Task: estimate the mBJ result for Cd2SnSe4 (I-4, tetragonal).
Answer: calculated band gap 1.75 eV

Task: estimate the hybrid DFT (HSE06) result for ZrVS4(010) (Pc, monoclinic) (t_film = 6.0 Å).
Answer: calculated band gap 1.81 eV

Q: What does hybrid DFT (HSE06) give for NiCu(10-11) (R-3m, rhombohedral) (t_film = 4.3 Å)?
A: The calculated band gap is 0.00 eV.

Task: estimate the PBEsol+DMFT result for PrMnGe (P4/nmm) (remark: 4f levels left out).
Answer: calculated band gap 0.00 eV

Q: What does HISS give for ScGaO3 (C2/c)?
A: The calculated band gap is 6.31 eV.

Task: estimate the TASK result for Zr4C3P(11-20) (R-3m, rhombohedral) (t_film = 8.4 Å).
Answer: calculated band gap 0.00 eV

Task: estimate the r2SCAN+SOC result for IrPd2Te6(10-10) (P-31m, trigonal) (t_film = 12.3 Å).
Answer: calculated band gap 0.00 eV

Q: What does hybrid DFT (HSE06) give for Sc3CoAl3Sn2 (P-62m)?
A: The calculated band gap is 0.00 eV.